At the HSE06 ΔSCF on r2SCAN+rVV10 geometries level, a Cl atom (in Cl3Si; bonded to Si; one of 3 alike) of reacted SiCl4 (split into Cl3Si (on As) and Cl (on Ga)) on In0.5Ga0.5As(110) (clean surface) (at a coverage of 0.69/nm²) (remark: not checked against measurements; the alloy is an ordered stand-in; other products may be lower) shows an E_B(Cl 2p3/2) − E_B(Cl 2p3/2, Cl bonded to Si in SiCl4 gas) of -1.84 eV.
According to HSE06 ΔSCF on r2SCAN+rVV10 geometries, a Cl atom (bonded to Hf; Cl-Hf 2.30 Å) of intact adsorbed HfCl4 on unpassivated Si(111) surface in the 2×2 adatom–rest-atom structure (at a coverage of 0.65/nm²) (remark: not checked against measurements; the real surface's full reconstruction is left out; partly dissociated, with a bond stretched by over 18%; at best metastable, as a reacted form is lower) has an E_B(Cl 2p3/2) − E_B(Cl 2p3/2, Cl bonded to Hf in HfCl4 gas) of -2.03 eV.
At the HSE06 ΔSCF on r2SCAN+rVV10 geometries level, a Cl atom (bonded to Si, and to Hf of the surface; one of 2 alike) of intact adsorbed SiMe2Cl2 on amorphous HfO2 with a surface OH density of 6.7 nm⁻² (at a coverage of 0.84/nm²) (remark: not checked against measurements; one small patch, and a learned potential made the glass; at best metastable, as a reacted form is lower; a bond of the surface opens) shows a core-level Cl 2p3/2 binding-energy shift (relative to Cl bonded to Si in gaseous SiMe2Cl2) of -2.89 eV.
At the r2SCAN ΔSCF on r2SCAN+rVV10 geometries level, a Cl atom (in Cl3Zr; bonded to Zr) of reacted ZrCl4 (split into Cl3F2Zr (with F2 from the slab, on O and Zn) and Cl (on Zn)) on wurtzite ZnO(10-10) fluorinated to 11.9 F/nm² (at a coverage of 0.75/nm²) (remark: not checked against measurements; the surface is metastable, as it has a lower form; other products may be lower) shows an E_B(Cl 2p3/2) − E_B(Cl 2p3/2, Cl bonded to Zr in ZrCl4 gas) of -0.85 eV, a Cl 2p3/2 CLS in the initial-state approximation, relative to Cl bonded to Zr in isolated ZrCl4 molecules of 0.18 eV and a final-state contribution to the Cl 2p3/2 core-level shift relative to Cl bonded to Zr in gas-phase ZrCl4 of -1.03 eV.
According to r2SCAN ΔSCF on r2SCAN+rVV10 geometries, a Cl atom (in Cl3Zr; bonded to Zr; accepting an H bond from O) of the adsorbed product of the step O-H* + ZrCl4 → O-ZrCl3* + HCl on OH-covered β-Ga2O3(010) (terminal hydroxyl density 5.8 nm⁻², bridging hydroxyl density 5.8 nm⁻²) (at a coverage of 0.73/nm²) (remark: not checked against measurements; the product may have lower forms) has an E_B(Cl 2p3/2) − E_B(Cl 2p3/2, Cl bonded to Zr in ZrCl4 gas) of -2.12 eV, a Cl 2p3/2 CLS in the initial-state approximation, relative to Cl bonded to Zr in isolated ZrCl4 molecules of -1.00 eV and a final-state contribution to the Cl 2p3/2 core-level shift relative to Cl bonded to Zr in gas-phase ZrCl4 of -1.12 eV.